Computed values

- Si(100)-(2×1), with one OH and one H on each dimer, and every OH on the same side of the row, O atom (in O3Ru; bonded to Ru, and to 2 Si of the surface; one of 2 alike) of reacted RuO4 (split into O2Ru (on Si) and 2 × O (on Si)), coverage 0.85 per nm²: HSE06 ΔSCF on r2SCAN+rVV10 geometries (remark: not checked against measurements; other products may be lower) O 1s XPS chemical shift referenced to the O atom bonded to Ru in the free RuO4 molecule -3.42 eV
- SiO2/4H-SiC (polar faces), O atom (bonded to 2 Si at 1.61 to 1.62 Å with an angle of 165°; 2.9 Å from the defect's centre; 2.5 Å into the amorphous SiO2 from the interface at the Si face (0001) of 4H-SiC) at a Si dangling bond (backed by three C) with added F (charge 0; 0.1 Å into the 4H-SiC from the interface at the Si face (0001) of 4H-SiC) in a stack: HSE06 ΔSCF (remark: atoms' shifts narrowly missed their lab check; one small model of the interface) O 1s BE shift vs. the same atom without the defect -0.18 eV
- amorphous HfO2 film with TiN(001) top and bottom electrodes, added O atom (bonded to 5 Ti at 2.05 to 2.26 Å; in the electrode's outer plane) at O on N's site (in the electrode's outer plane) in a stack: LAK ΔSCF on r2SCAN geometries (remark: atoms' shifts narrowly missed their lab check; one small model of the interface; the stack has a lower, rebuilt form; the shift's zero is unsure by a few tenths of an eV) O 1s CLS vs. the mean BE 3–5.5 Å from the metal in defect-free a-HfO2 -0.72 eV
- monoclinic HfO2 (P21/c), interstitial O, charge 0, on the O site with 3 Hf at 2.04 to 2.14 Å, atom: O with 1 O at 1.49 Å and 3 Hf at 2.15 to 2.28 Å, bonded to the defect's own O: PBEsol ΔSCF on r2SCAN geometries (remark: such values missed their lab check; less sure, as charge may have moved towards the hole) ΔE_B(O 1s) relative to the same site in the perfect lattice 2.54 eV, O 1s core-level binding energy shift relative to the average over O sites in the perfect crystal 2.30 eV
- amorphous Ga-Zn-O with Ga:Zn = 5:1, O atom (neighbours Ga at 1.87 Å (which has 4 O), Ga at 1.91 Å (4 O), Ga at 1.93 Å (4 O); 1.81 Å from the defect) at an O vacancy (charge +2; the missing O was bonded to 2 Ga and 2 Zn; nearest metals Ga at 2.2 Å, Ga at 2.4 Å, Zn at 2.5 Å, Zn at 2.7 Å and Ga at 3.0 Å): r2SCAN ΔSCF (remark: not checked against measurements; a learned potential made the glass; includes a lasting rearrangement of the glass; without the cell's charged background, about 0.2 eV higher per unit of positive charge) O 1s chemical shift in binding energy, referenced to the average of all O sites in the defect-free film 1.64 eV
- InGaZnO4 (amorphous, low density, 5.24 g/cm³), O atom (of a hydroxyl; neighbours In at 2.13 Å (which has 5 O), In at 2.19 Å (6 O); H at 0.987 Å; 0.99 Å from the defect) at interstitial H (charge +1; as a hydroxyl; nearest metals In at 2.6 Å, In at 2.6 Å, In at 2.9 Å, Ga at 3.1 Å and In at 3.1 Å): r2SCAN ΔSCF (remark: a learned potential made the glass; without the cell's charged background, about 0.2 eV higher per unit of positive charge) O 1s chemical shift in binding energy, referenced to the average of all O sites in the defect-free film 0.94 eV
- SiO2/Si(001) stack (structure 3), O atom (bonded to 2 Si at 1.63 to 1.65 Å with an angle of 135°; 2.7 Å from the defect's centre; 1.2 Å into the amorphous SiO2 from the interface) at a Si dangling bond (backed by three Si, a centre of the Pb family) with N in place of the Si (charge 0; 1.1 Å into the Si from the interface) in a stack: PBEsol ΔSCF on HSE06 geometries (remark: atoms' shifts narrowly missed their lab check; one small model of the interface) O 1s BE shift vs. the same atom without the defect 0.20 eV, O 1s initial-state shift referenced to the same atom without the defect 0.14 eV, final-state contribution to the O 1s core-level shift relative to the same atom without the defect 0.06 eV
- a-In–Ga–Zn–O with cation ratio In:Ga:Zn = 3:1:1, O atom (neighbours In at 2.07 Å (which has 5 O), In at 2.10 Å (5 O), In at 2.24 Å (6 O), In at 2.33 Å (6 O)), pristine, quenched model 1: HSE06 ΔSCF on r2SCAN geometries (remark: not checked against measurements; a learned potential made the glass) O 1s chemical shift in binding energy, referenced to the average of all O sites in the defect-free film 0.07 eV